K0.5Na0.5TaO3/BaTiO3 on Ba0.5Pb0.5TiO3(001) was studied in a dielectric-dependent hybrid with spin–orbit coupling (remark: this method failed a lab check: barrier for electrons), where its conduction band offset (BaTiO3 relative to K0.5Na0.5TaO3) equals -0.267 eV.